Relaxed structures from a DFT study of Cl on O's site next to N on O's site in ZrO2 (P21/c); on the O site with 3 Zr at a mean 2.09 Å and the O site with 3 Zr at a mean 2.09 Å

They can include metastable forms, forms that only their symmetry keeps from distorting, and reference structures, such as a clean host or a free molecule. Many lattices were held, and may come from another functional. Learned potentials proposed many of the starting structures, and made any amorphous part.

A supercell with the defect (1 Cl, 1 N, 94 O and 48 Zr atoms, charge +3, net moment 1 μB), relaxed in HSE06:
144
Lattice="-4.2917 -10.4497 -5.2508 4.2917 -10.4497 5.2508 -11.1685 5.2249 5.2802" pbc="T T T"
Zr -3.358 -10.208 -3.708
O -4.951 -9.123 -2.762
O -4.497 -11.812 -2.496
O -4.536 -6.599 -2.517
O -7.75 -9.536 -1.883
O -2.638 -14.801 -1.825
O -2.636 -9.566 -1.823
O -2.786 -4.503 -1.764
Zr -6.048 -10.656 -1.541
Zr -6.122 -5.51 -1.534
Zr -3.827 -13.295 -1.079
Zr -8.979 -8.072 -1.09
Zr -3.833 -8.058 -1.092
O -2.088 -17.441 -0.825
O -2.132 -12.182 -0.797
O -7.248 -12.133 -0.788
O -2.093 -6.991 -0.795
O -12.451 -6.904 -0.755
O -7.312 -6.918 -0.724
O -0.14 -19.536 -0.102
O -5.402 -14.428 -0.105
O -0.24 -14.4 -0.12
O -10.543 -9.156 -0.092
O -5.391 -9.188 -0.125
O -0.247 -9.178 -0.116
O -5.471 -4.021 -0.091
O -0.245 -3.955 -0.097
O -10.543 -3.943 -0.094
O -4.927 -11.723 0.131
O -4.935 -6.514 0.117
O -10.097 -6.489 0.152
O -3.058 -3.435 0.697
O -3.079 -13.979 0.801
O -8.18 -8.777 0.767
O -3.065 -8.72 0.814
O -8.196 -3.554 0.805
O -13.315 -3.482 0.834
Zr -1.348 -18.06 1.105
Zr -6.485 -12.823 1.12
Zr -1.404 -12.841 1.1
Zr -11.648 -7.61 1.125
Zr -6.496 -7.622 1.121
Zr -1.355 -7.609 1.107
Zr -6.523 -2.395 1.125
Zr -1.294 -2.46 1.179
Zr -11.602 -2.388 1.152
Zr 0.801 -10.184 1.435
Zr -4.284 -15.469 1.537
Zr 0.917 -15.481 1.546
Zr -4.255 -10.226 1.523
Zr -4.206 -5.004 1.511
Zr 0.91 -5.023 1.527
Zr -4.233 0.197 1.515
Zr -9.39 -10.203 1.554
Zr -9.401 -5.019 1.572
O -2.51 -0.922 1.743
O -2.594 -16.632 1.844
O -2.558 -11.334 1.832
O -2.511 -6.084 1.812
O -7.706 -11.347 1.89
O -12.852 -6.12 1.865
O -7.68 -0.904 1.865
O -7.753 -6.244 2.015
O -0.749 -14.368 2.497
O -5.833 -14.325 2.524
O -10.981 -9.112 2.546
O -5.806 -9.086 2.521
O -0.654 -9.097 2.528
O -10.945 -3.902 2.547
O -5.807 -3.891 2.517
O -0.668 -3.883 2.524
O -5.807 1.331 2.513
O -0.257 -11.821 2.731
O -5.32 -6.533 2.726
O -5.345 -1.345 2.746
O -5.386 -17.023 2.766
O -10.498 -11.765 2.774
O -5.359 -11.782 2.764
O -10.53 -6.59 2.794
O -0.202 -6.568 2.754
O -10.509 -1.35 2.783
O 1.766 -9.677 3.308
O -8.657 -14.758 3.426
O -3.504 -14.793 3.412
O -3.489 -9.56 3.436
O -8.588 -9.42 3.438
O -8.58 -4.272 3.422
O -3.461 -4.302 3.386
Cl 2.445 -12.505 3.539
O -8.605 0.92 3.451
Zr -1.799 -10.675 3.734
Zr -6.892 -10.641 3.731
Zr -12.105 -5.457 3.749
Zr -1.763 -5.455 3.745
Zr -6.828 -5.335 3.69
Zr -6.934 -15.881 3.753
Zr -12.096 -10.681 3.75
Zr -12.116 -0.249 3.781
Zr -6.895 -0.2 3.75
Zr 0.203 -13.4 4.117
Zr 0.484 -8.082 4.147
Zr -4.65 -8.037 4.143
Zr -4.685 -13.299 4.162
Zr -9.728 -13.177 4.187
Zr -9.939 -8.1 4.19
Zr -9.816 -2.82 4.172
Zr -4.636 -2.797 4.16
Zr -9.817 2.391 4.196
O -2.962 -12.188 4.477
O -8.089 -12.095 4.519
O -2.96 -6.937 4.461
O -8.112 -1.692 4.477
O -8.369 -6.598 4.816
O -6.248 -9.157 5.149
O -1.079 -9.213 5.14
O -6.214 -3.921 5.142
O -5.817 -6.503 5.317
O -0.628 -11.776 5.353
O -10.946 -11.697 5.406
O -5.757 -11.705 5.398
O -11.018 -6.492 5.398
O -0.619 -6.541 5.371
O -10.955 -1.266 5.401
O -5.774 -1.235 5.384
O -11.059 4.014 5.391
O 1.289 -8.804 5.967
O -3.888 -3.496 6.039
O -9.049 -8.718 6.089
O -3.927 -8.723 6.057
N -8.517 -6.093 6.081
O -9.098 -3.457 6.083
O -9.093 1.741 6.07
Zr -7.353 -2.342 6.338
Zr -7.215 -7.77 6.414
Zr -2.196 -7.633 6.37
Zr -5.065 -5.004 6.749
Zr -5.063 -10.257 6.811
O -8.53 -11.327 7.119
O -3.397 -6.118 7.085
O -8.536 -0.869 7.094
O -6.653 -3.834 7.744
O -6.621 -9.145 7.822
O -6.23 -6.494 7.961
Zr -7.558 -5.134 9.009
